DFT results

r2SCAN meta-GGA run on Sc3Mg2ZrSi4 in Amm2 finished: mean atomic volume = 18.5 Å³ per atom
r2SCAN meta-GGA run on Cu₃Ra₄TeO₁₂ in C2/m, #12 finished: total magnetic moment per atom = 0.00 μ_B/atom
r2SCAN+U run on CrCuF₆ in R3̄, #148 finished: energy by which FM order is favored over the best competing order = -136 meV per magnetic atom
r2SCAN+U run on TiFeCsO₄ in R32, #155 finished: E_form = -2.42 eV atom⁻¹
r2SCAN meta-GGA run on lithium periodate in I4₁/a, #88 finished: E_form = -0.65 eV atom⁻¹
DFT (PBE) run on Ga₂Au₂U in I4/mmm, #139 finished: maximum magnetic moment on an individual atom = 2.46 Bohr magnetons, magnetization = 0.00 T, magnitude of the spin polarization at the Fermi level = 0.0 %, energy by which FM order is favored over the best competing order = -3.4 meV per magnetic atom
HSE06 hybrid DFT run on PbCs₂O₃ in Cmcm, #63 finished: computed minimum direct band gap = 2.97 eV
r2SCAN meta-GGA run on CoScSi in P6̄2m, #189 finished: mass density = 4.93 g/cm3, energy relative to competing phases = 87 meV atom⁻¹, cohesive energy Ec = 5.17 eV atom⁻¹, electronic DOS g(EF) = 0.28 per eV per atom